Q: What does DFT-PBEsol give for Ag1 Cs1 P1 Rb1 in P21/m?
A: The volume is 31.8 Å3/atom.

Task: estimate the BLYP result for Bi1 O4 Sc1 in Cmmm (at 4 GPa).
Answer: volume 13.7 Å3/atom